{"compound": "spinel cadmium aluminate", "method": "r2SCAN meta-GGA", "crystal density [g/cc]": 5.21, "energy above the lowest-energy combination of other phases [meV per atom]": 28, "atomisation energy per atom [eV/atom]": 5.50}
{"compound": "trigonal lithium niobate", "system": "(01-12) surface plane", "method": "r2SCAN meta-GGA", "E_surf [J/m^2]": 0.89}